Formula  Symmetry  System  Method  Theoretical VBM–CBM gap [eV]
Pd2SnSe3  P-3m1  -  HISS  0.00
Ag₂Pd₃Sn(010)  Cmmm  film 12.3 angstroms in thickness  DFT-HSE06  0.00
Ta2PtPd4  C2/m  -  DFT-HSE06  0.00
N₃Sc₂Zr(10-10)  P-3m1  film 8.3 angstroms in thickness  DFT-HSE06  0.00
InPtSr(001)  P2₁3  film 3.5 angstroms in thickness  DFT-HSE06  0.00
Ag₂PtY(100)  I4/mmm  film 4.0 angstroms in thickness  DFT-HSE06  0.00
BaYTeSeH  Pmmm  -  DFT-HSE06  1.88
MgPbSe2  R3m  (11-20) surface, 10.0 Å film  mBEEF  2.09